DFT results

Within MACE-MPA-0 (machine-learned potential), ordered AgTa₀.₅Nb₀.₅O₃ (R3̄) is found to have a K0 of 164 GPa.